Simulation summary

PdPt2Si2 (P4/mbm) by PET-OMat-S (machine-learned potential) → bulk modulus 185 GPa
SnGeTe (P21/m) by r2SCAN+rVV10 → bulk modulus 35 GPa
MnLiNaBr4 (No. 82) by DFT (PBEsol) → bulk modulus 7 GPa
AlW2Ti2C3 (No. 186) by hybrid DFT (HSE06) → bulk modulus 246 GPa
Zr3Au2In (P4/mmm) by PET-OMAD-S (machine-learned potential) → bulk modulus 116 GPa
Al3In2P3Sb2 (No. 160) by DFT (PBEsol) → bulk modulus 60 GPa
NaCsPo (No. 129) by DFT (LDA) → bulk modulus 18 GPa
CoNiCu2 (P3m1) by EAM (force field) → bulk modulus 142 GPa
Ta4Co7RuAl4 (P-43m) by PET-OMat-S (machine-learned potential) → bulk modulus 202 GPa
Zn3SeTe2 (Cc) by PET-OMat-S (machine-learned potential) → bulk modulus 47 GPa
Pt2NiCu3 (C2/m) by EAM (force field) → bulk modulus 176 GPa
Ti3Au4 (I4/mmm) by PET-OMat-S (machine-learned potential) → bulk modulus 142 GPa
Ir2HfMg (No. 123) by DFT (PBEsol) → bulk modulus 185 GPa
InGa5Te4S2 (Cm) by rVV10 → bulk modulus 24 GPa
CoIr (No. 141) by PET-OMat-S (machine-learned potential) → bulk modulus 182 GPa
SnTa8 (No. 139) by PET-MAD-S 1.6 (machine-learned potential) → bulk modulus 149 GPa
Cu3AlGa2Te6 (P31m) by DFT (r2SCAN) → bulk modulus 52 GPa
Pd2Ti4Si3Ge (No. 38) by PET-OMAD-S (machine-learned potential) → bulk modulus 149 GPa
AlIn2NiIr2Ti3 (No. 38) by DFT (PBEsol) → bulk modulus 169 GPa
In3ScSi4O14 (No. 166) by DFT (r2SCAN) → bulk modulus 262 GPa
SiSO (No. 24) by WC → bulk modulus 35 GPa
Cs2AsF5 (No. 107) by SevenNet-0+D3(BJ) (machine-learned potential) → bulk modulus 15 GPa
Cu7Ag2 (No. 148) by PET-OMat-S (machine-learned potential) → bulk modulus 125 GPa
Ru6NbHf5 (No. 71) by PET-MAD-S 1.6 (machine-learned potential) → bulk modulus 151 GPa